SevenNet-0 (machine-learned potential) run on CdZnO2 (010) surface [Pmc21], 18.0 Å thick film finished: E_surf = 0.69 J/m^2
PBE run on K2CdSiSe4 (100) surface [I-4], 7.5 Å thick film finished: E_surf = 0.18 J/m^2
PBEsol run on LiNbS3 (11-20) surface [R-3], 12.3 Å thick film finished: E_surf = 0.37 J/m^2
LDA run on NiAs-type PtBi (11-20) surface [P63/mmc], 8.7 Å thick film finished: E_surf = 0.90 J/m^2
vdW-DF2 run on MgSnSSe (11-20) surface [R3m], 7.8 Å thick film (remark: doubtful: it includes the strain energy of another functional's geometry) finished: E_surf = 0.24 J/m^2
PBEsol run on Zr2N2O (001) surface [Pnma], 12.6 Å thick film finished: E_surf = 2.15 J/m^2
PET-OMAD-S (machine-learned potential) run on PtPd2Bi3 (11-20) surface [R-3c], 3.7 Å thick film finished: E_surf = 0.61 J/m^2
PET-OMat-S (machine-learned potential) run on β-brass (CuZn) [Pm-3m], (110) surface plane, 10.5 Å thick film finished: E_surf = 1.12 J/m^2